[optB88-vdW] orthorhombic GaB4As4Sb (space group Imm2) (remark: doubtful: the gap is so narrow that the bands may be inverted): conduction-band effective mass = 0.33 m0
[r2SCAN] NaLuPo2 (space group R-3m): conduction-band effective mass = 0.45 m0
[vdW-DF3-opt2] trigonal Ba3SSe2 (space group P-3m1): conduction-band effective mass = 0.41 m0
[LDA] MgCd2SeTe2 (space group P3m1): conduction-band effective mass = 0.09 m0
[LMBJ] tetragonal BaGaInS4 (space group P4/nbm): conduction-band effective mass = 0.48 m0
[MVS] MoWO6 (space group Pma2) (remark: doubtful): conduction-band effective mass = 0.45 m0
[MGGAC] tetragonal K2CdGeSe4 (space group I-42m): conduction-band effective mass = 0.51 m0
[HSE06] CaS2 (space group Cmcm): conduction-band effective mass = 0.40 m0